[DFT (r2SCAN)] O4Sc2Zn spinel: orientationally averaged effective hole mass (harmonic average) = 1.004 mₑ, polycrystalline shear modulus in the Voigt-Reuss-Hill approximation = 80.06 GPa, E_VRH = 206.7 GPa, elastic constant C11 = 247.1 GPa, elastic constant C12 = 123.6 GPa
[DFT (r2SCAN)] Rb2CsScF6 (space group I4/m), -2.4% biaxial strain in the (110) plane (remark: doubtful): orientationally averaged effective hole mass (harmonic average) = 3.569 mₑ
[DFT-PBE] berlinite AlO4P, under 5 GPa pressure (remark: doubtful): orientationally averaged effective hole mass (harmonic average) = 4.824 mₑ
[DFT-PBE] O7Sn2Sr3 (space group I4/mmm, no. 139): orientationally averaged effective hole mass (harmonic average) = 1.346 mₑ
[optB88-vdW] AlAuF12Pt2 (space group P-1, no. 2) (remark: doubtful): orientationally averaged effective hole mass (harmonic average) = 4.638 mₑ
[DFT (LDA)] Al3As2Sb (space group P3m1, no. 156), +1% (0001) biaxial strain: orientationally averaged effective hole mass (harmonic average) = 0.276 mₑ, E_strain = 2.113 meV per atom, mean in-plane stress (negative in compression) = 1.436 GPa
[DFT-PBEsol] GaTe, 2D sheet, biaxially strained in plane by +0.5%: orientationally averaged effective hole mass (harmonic average) = 0.321 mₑ, E_strain = 0.222 meV per atom, mean in-plane stress (σxx + σyy)/2 (negative in compression) = 0.277 N/m
[DFT-PBE] HfGeSi2O8 (space group P1): orientationally averaged effective hole mass (harmonic average) = 3.454 mₑ, energy relative to the ordered C222 structure = -95.34 meV per atom
[GLLB-SC] Al3N4Sc (space group Cm, no. 8), -1% (100) biaxial strain: orientationally averaged effective hole mass (harmonic average) = 3.079 mₑ
[DFT (r2SCAN)] BaO6SrTi2 (space group I4mm, no. 107), -2.4% (001) biaxial strain (remark: doubtful): orientationally averaged effective hole mass (harmonic average) = 1.242 mₑ
[DFT-PBE] Na2SnWO6 (space group R-3): orientationally averaged effective hole mass (harmonic average) = 3.309 mₑ
[DFT (LDA)] MgScGaO4 (space group R3m), +4.5% uniaxial strain along [0001], other dimensions held (remark: doubtful): orientationally averaged effective hole mass (harmonic average) = 2.515 mₑ
[r²SCAN+rVV10] Br3Cl3Cs2Te (space group R3m, no. 160): orientationally averaged effective hole mass (harmonic average) = 1.691 mₑ
[rSCAN] NO2YZr (space group Pmma, no. 51): orientationally averaged effective hole mass (harmonic average) = 0.518 mₑ
[GFN1-xTB (tight binding)] WMoSSe3 (space group P3m1), +3% biaxial strain in the (0001) plane: orientationally averaged effective hole mass (harmonic average) = 0.715 mₑ, E_strain = 18.53 meV per atom, mean in-plane stress (negative in compression) = 5.038 GPa
[DFT (r2SCAN)] Na2CO3 (space group C2/m), +3% biaxial strain in the (001) plane, other dimensions held (remark: doubtful): orientationally averaged effective hole mass (harmonic average) = 3.384 mₑ
[DFT (r2SCAN)] BiInS2 (space group P3m1, no. 156): orientationally averaged effective hole mass (harmonic average) = 0.588 mₑ
[DFT-PBEsol] Cs2NaYCl6 (space group Fm-3m) (remark: doubtful): orientationally averaged effective hole mass (harmonic average) = 1.736 mₑ
[DFT-PBE] GeHfO8Ti2 (space group Imm2, no. 44): orientationally averaged effective hole mass (harmonic average) = 2.087 mₑ
[DFT (r2SCAN)] Li2TaNbO6 (space group R3), at 4.5 GPa: orientationally averaged effective hole mass (harmonic average) = 2.181 mₑ
[DFT (r2SCAN)] Ga2LuO6Y (space group Imm2, no. 44) (remark: doubtful): orientationally averaged effective hole mass (harmonic average) = 1.160 mₑ
[optB88-vdW] Al3B5N8 (space group Cm, no. 8), under uniaxial strain of -2% in the [100] direction: orientationally averaged effective hole mass (harmonic average) = 0.772 mₑ
[WC] HfO2 (space group Pca21), +1.6% biaxial strain in the (010) plane: orientationally averaged effective hole mass (harmonic average) = 2.101 mₑ, E_strain = 6.917 meV per atom, mean in-plane stress (negative in compression) = 6.106 GPa
[DFT-PBEsol] rutile O2Sn: orientationally averaged effective hole mass (harmonic average) = 1.435 mₑ
[DFT (LDA)] MoSeTe (space group P6_3mc, no. 186): orientationally averaged effective hole mass (harmonic average) = 1.151 mₑ
[DFT-PBEsol] O4TiZr (space group P2_1, no. 4) (remark: doubtful): orientationally averaged effective hole mass (harmonic average) = 3.366 mₑ
[DFT-PBE] Ge4HfN8Si (space group R3m, no. 160): orientationally averaged effective hole mass (harmonic average) = 0.817 mₑ
[GLLB-SC] Al2PAs (space group P3m1), +1.2% shear strain between [0001] and [1-100]: orientationally averaged effective hole mass (harmonic average) = 0.411 mₑ
[DFT-PBE] Ba3O9Ti2Zr (space group Pmm2, no. 25) (remark: doubtful): orientationally averaged effective hole mass (harmonic average) = 1.321 mₑ
[GFN1-xTB (tight binding)] C2Si9Sn (space group P3, no. 143), -2% (0001) biaxial strain: orientationally averaged effective hole mass (harmonic average) = 0.637 mₑ, E_strain = 11.56 meV per atom, mean in-plane stress (negative in compression) = -5.192 GPa
[DFT-PBE] HfO6Sr2Ti (space group P4/mcc, no. 124) (remark: doubtful): orientationally averaged effective hole mass (harmonic average) = 2.088 mₑ
[r²SCAN+D3(BJ)] CeOSe (space group F-43m, no. 216): orientationally averaged effective hole mass (harmonic average) = 1.218 mₑ, elastic constant C11 = 156.7 GPa, elastic constant C12 = 65.42 GPa, elastic constant C44 = -628.3 GPa